Simulation summary

[HSE06] ordered PbSe0.25Te0.75 [R-3m], uniaxially strained by +1.5% along [11-20]: computed smallest direct gap = 1.150 eV
[GW (G₀W₀@PBE)] cubic LAO, +3% strain along the [110] axis, no transverse cell relaxation: computed smallest direct gap = 4.631 eV; vs lab value: unstrained LaAlO3 (perovskite, R-3c): band gap 5.6 eV
[PBEsol] ordered In0.75Ga0.25Se, 2D sheet, in-plane strain: +4%, biaxial: computed smallest direct gap = 1.059 eV
[HSE06@PBE] ordered MoS1.5Se0.5 [P-3m1]: computed smallest direct gap = 2.204 eV
[PBE0] Ba2SnTiO6 [P4/mmm], biaxial ε_∥ = +1%, (110) plane: computed smallest direct gap = 4.188 eV
[PBEsol] Cs2BaPbCl6 [P4/mmm]: computed smallest direct gap = 2.683 eV
[LDA] InSbCl3I3 [P3]: computed smallest direct gap = 1.825 eV
[HSE06] SnSb2Te4, 2D sheet, in-plane strain: -0.8%, biaxial: computed smallest direct gap = 1.022 eV
[HSE06@PBE] HfZrSnS6 [P3m1], biaxially strained by +2% in the (0001) plane, cell otherwise fixed: computed smallest direct gap = 2.603 eV
[PBEsol] BaFCl [P4/nmm], biaxial ε_∥ = -1%, (100) plane: computed smallest direct gap = 5.215 eV
[SCAN] ordered Hf0.25Zr0.75Se2 [P1]: computed smallest direct gap = 0.936 eV
[HSE06] rutile NiF2 [P42/mnm], -1.6% biaxial strain in the (001) plane: computed smallest direct gap = 6.013 eV, largest spin moment on one atom = 1.778 μB; vs lab value: unstrained NiF2 (P42/mnm): band gap 9.0 eV; unstrained NiF2 (tetragonal, P42/mnm): ordered moment 2 μB (for Ni, 23 K)